{"formula": "(101̄0)-oriented hexagonal lithium zinc antimonide surface", "xc": "r²SCAN", "remark": "perhaps lowered by a distortion", "surface energy per unit area [J m⁻²]": 0.50}
{"formula": "(1 0 1)-oriented K₂NaAlO₃ surface", "sg": "Cmme", "xc": "r²SCAN", "surface energy per unit area [J m⁻²]": 0.72}
{"formula": "Cu2Ga2Se3S", "sg": "C2", "case": "(11-1) surface", "xc": "r²SCAN", "surface energy per unit area [J m⁻²]": 0.44}
{"formula": "(1 1 1̄)-oriented MgPt₂Si₂ surface", "sg": "C2/m", "xc": "r²SCAN", "surface energy per unit area [J m⁻²]": 1.13}
{"formula": "(2 0 1̄)-oriented Bi₂FeGaO₆ surface", "sg": "Pc", "xc": "r2SCAN+U", "surface energy per unit area [J m⁻²]": 0.88}
{"formula": "(1 0 1)-oriented Al₁₁O₁₅N surface", "sg": "P1", "xc": "r2SCAN+rVV10", "surface energy per unit area [J m⁻²]": 2.22}
{"formula": "(1 0 2)-oriented AgCd₂GaSe₄ surface", "sg": "I4̄2m", "xc": "r2SCAN+rVV10", "surface energy per unit area [J m⁻²]": 0.49}
{"formula": "(1 0 1)-oriented Nb₄FeP surface", "sg": "I422", "xc": "r²SCAN", "surface energy per unit area [J m⁻²]": 2.49}
{"formula": "HgCd4S5", "sg": "R3m", "case": "(11-23) surface", "xc": "r²SCAN", "surface energy per unit area [J m⁻²]": 0.49}
{"formula": "(2 2 1)-oriented YCu₄Al surface", "sg": "Cmmm", "xc": "r²SCAN", "surface energy per unit area [J m⁻²]": 1.62}
{"formula": "(2 0 1)-oriented ReNi surface", "sg": "P4/mmm", "case": "spin polarization neglected", "xc": "r²SCAN", "surface energy per unit area [J m⁻²]": 2.79}
{"formula": "(3 1 0)-oriented Hf₃ZnO surface", "sg": "Pm3̄m", "xc": "r²SCAN", "remark": "perhaps lowered by a distortion", "surface energy per unit area [J m⁻²]": 1.48}
{"formula": "Mg3Ag7Hg2", "sg": "P4/mmm", "case": "(111) surface", "xc": "r²SCAN", "surface energy per unit area [J m⁻²]": 0.80}
{"formula": "(1 0 0)-oriented cubic cesium tin chloride surface", "sg": "Pm3̄m", "xc": "r2SCAN+rVV10", "surface energy per unit area [J m⁻²]": 0.17}
{"formula": "(0001)-oriented AlB2-type scandium diboride surface", "sg": "P6/mmm", "xc": "r²SCAN", "surface energy per unit area [J m⁻²]": 3.44}
{"formula": "BaAu", "sg": "Pnma", "case": "(101) surface", "xc": "r²SCAN", "surface energy per unit area [J m⁻²]": 0.50}
{"formula": "(1 1 0)-oriented SrAu₂Cd₅ surface", "sg": "Immm", "xc": "r²SCAN", "surface energy per unit area [J m⁻²]": 0.72}
{"formula": "(2 0 1)-oriented orthorhombic iron disilicide surface", "case": "spin polarization neglected", "xc": "r²SCAN", "surface energy per unit area [J m⁻²]": 2.34}
{"formula": "thortveitite (scandium disilicate)", "case": "(1 1 0) surface", "xc": "r²SCAN", "surface energy per unit area [J m⁻²]": 1.04}
{"formula": "(1 1 1)-oriented half-Heusler lithium zinc nitride surface", "xc": "r²SCAN", "remark": "may be polar", "surface energy per unit area [J m⁻²]": 1.15}
{"formula": "(1 7 0)-oriented MnFeB₃ surface", "sg": "Cmcm", "xc": "r²SCAN", "surface energy per unit area [J m⁻²]": 1.89}
{"formula": "CuCdP", "sg": "F-43m", "case": "(311) surface", "xc": "r²SCAN", "remark": "perhaps lowered by a distortion", "surface energy per unit area [J m⁻²]": 0.48}
{"formula": "V4GaC2", "sg": "Cmcm", "case": "(001) surface", "xc": "r²SCAN", "surface energy per unit area [J m⁻²]": 2.36}
{"formula": "TiFePt2", "sg": "P4/mmm", "case": "(111) surface", "xc": "r²SCAN", "surface energy per unit area [J m⁻²]": 2.01}
{"formula": "(1 0 1)-oriented ZnGeAsP surface", "sg": "I2₁2₁2₁", "xc": "r²SCAN", "surface energy per unit area [J m⁻²]": 0.83}
{"formula": "(314̄0)-oriented Ca₂Pt₆Si₃ surface", "sg": "P6̄2m", "xc": "r²SCAN", "surface energy per unit area [J m⁻²]": 1.34}
{"formula": "AgCuZnGeTe4", "sg": "I-4", "case": "(213) surface", "xc": "r2SCAN+rVV10", "remark": "may be polar", "surface energy per unit area [J m⁻²]": 0.53}
{"formula": "(1 0 0)-oriented Ni₇O₈ surface", "sg": "Fm3̄m", "xc": "r²SCAN", "remark": "may be polar", "surface energy per unit area [J m⁻²]": 1.20}
{"formula": "MgZrN2", "sg": "I41/amd", "case": "(105) surface", "xc": "r²SCAN", "surface energy per unit area [J m⁻²]": 1.62}
{"formula": "YMg4Pd15", "sg": "P4/mmm", "case": "(115) surface", "xc": "r²SCAN", "surface energy per unit area [J m⁻²]": 1.36}
{"formula": "(1 1 0)-oriented Y₃In₅O₁₂ surface", "sg": "Ia3̄d", "xc": "r²SCAN", "surface energy per unit area [J m⁻²]": 1.66}
{"formula": "(1 1 4)-oriented MnNi₃ surface", "sg": "I4/mmm", "xc": "r²SCAN", "surface energy per unit area [J m⁻²]": 2.12}